DFT results

[PBEsol] clean Si(111)-2×2 with adatoms, band of the symmetric Si-H stretch of SiH3 bonded to Si (one mode per cell) at the reacting site after the step SiH4(g) → SiH3* + H* (at an adatom and the nearest rest atom (bare Si and bare Si)), 1.5 nm² cell (remark: not checked against measurements; the product may have lower forms): IR band intensity per simulation cell (electric field along the surface normal) = 16 km/mol
[rev-vdW-DF2] amorphous SiO2 with 4.1 OH per nm², band of the antisymmetric C-H stretch of CH2 bonded to two C (mixed with the antisymmetric C-H stretch of CH2 bonded to C and Si; one mode per cell) at the reacting site after the step O-H* + Si(nPr)Cl3 → O-Si(nPr)Cl2* + HCl, 1.5 nm² cell (remark: not checked against measurements; one small patch, and a learned potential made the glass; the product may have lower forms): IR band intensity per simulation cell (electric field along the surface normal) = 3.7 km/mol